At the r2SCAN meta-GGA level, Ti₂Rh₆B [#225] shows a magnetization M of 0.0 μB per atom. At the r2SCAN meta-GGA level, Ge₃W₂O₁₂ [#167] shows a frequency of the highest optical mode at q = 0 neglecting LO–TO splitting of 1058 cm^-1, an IR intensity ratio I_max(770–1250 cm⁻¹)/I_total(full spectrum) of 22 %, an IIR of the most intense line in the range 770–1250 cm⁻¹ of 5447 km/mol per formula unit, a summed intensity of all IR-active modes within 770–1250 cm⁻¹ per unit volume of 27.66 km/mol per Å³ and a position of the strongest infrared absorption line in the range 770 to 1250 cm⁻¹ of 775 cm^-1. According to DFT (PBEsol), Ta₄O (111) [#139] has a work function φ of 3.6 eV. According to a learned potential, on a structure that it relaxed and DFT didn't, MnRuAl₃ [#107] (partner: MgO(001), face: (0 0 1)) has a work of adhesion Wad with MgO(001) from a machine-learning potential (structure relaxed with that potential, not DFT) of 1.95 J/m2 and a wetting ratio with MgO(001) from a machine-learned potential (structure relaxed with that potential, not with DFT) of 0.63. According to r2SCAN meta-GGA, LaBi₃Ge₃Se₉S₃ [#161] (temperature: 450) has a κph ∥ c (450 K, BTE, r2SCAN) of 0.28 W m-1 K-1. At the AMSET (on r2SCAN's bands) level, KBO₂ [#167] (wavelength: 193, thickness: 1200, diameter: 40, bias: 3, gap: HSE06, bands: semilocal) shows a μn (photodiode) of 12.0 cm² V⁻¹ s⁻¹ and a photodiode hole mobility μh of 0.8 cm² V⁻¹ s⁻¹. According to r2SCAN meta-GGA, SrCaTi₂Pd₄Sb₄ (001) [#82] has a γ_surf of 0.9 J/m2. At the DFT (PBEsol) level, Li₆Os₈Rh₇ [#164] shows a mean atomic volume of 14 A^3/atom.